Simulation summary

1. Ca7Pd2Ag2 (Imm2): r2SCAN elastic constant (C11) 50.1 GPa, elastic constant (C12) 31.9 GPa, elastic constant (C13) 30.3 GPa, elastic constant (C22) 46.6 GPa, elastic constant (C23) 22.3 GPa, elastic constant (C33) 49.1 GPa
2. La₄GeBiSe₂ (P2/m): r2SCAN+rVV10 elastic constant (C11) 105 GPa, elastic constant (C12) 33.6 GPa, elastic constant (C13) 45.9 GPa, elastic constant (C22) 111 GPa, elastic constant (C23) 48.5 GPa, elastic constant (C33) 98.0 GPa